Calculated properties

Fe2Pd3Ni in C2/m, no. 12 | PET-OMat-S (machine-learned potential) | Hill shear modulus 94.79 GPa | polycrystalline Young's modulus (Hill) 208.8 GPa | Hill-averaged Poisson ratio 0.102 | longitudinal sound speed in the polycrystalline material 4.516 km s⁻¹ | polycrystalline transverse sound velocity 3.008 km s⁻¹ | θ_D^el 417.1 K
MnSbS2Br in C2/m, no. 12, manganese-site chromium (next to 4 Br and 2 S), 16.7% Cr doping | revTPSS | total magnetization of the cell 29 Bohr magnetons | maximum spin magnetic moment on a single atom 4.430 Bohr magnetons
CsRbTlCl5 in Imm2 | r²SCAN | calculated band-gap energy 2.56 eV
Ta2Nb2CN3 in P-3m1, no. 164 | PET-OMAD-S (machine-learned potential) | average volume per atom 10.9 Å^3/atom
Sr2PrSbO6 in P21/c, no. 14 | HISS | calculated E_LUMO − E_HOMO 4.713 eV | maximum spin magnetic moment on a single atom 1.888 Bohr magnetons
Heusler LiNi2Ge | r²SCAN | a-axis lattice constant 5.617 angstrom
Bi2Sb4S3Te6 in Cm, no. 8, 2D sheet, layer count 1 | rVV10 | directionally averaged hole effective mass (harmonic mean) 0.296 m0
K2MgC2O6 in R-3m, no. 166, carbon-site boron, sublattice concentration 1/8 | DSH | calculated widest band gap in the vicinity of the Fermi level 5.386 eV | calculated E_LUMO − E_HOMO 4.091 eV | total magnetization of the cell 1 Bohr magnetons | maximum spin magnetic moment on a single atom 0.282 Bohr magnetons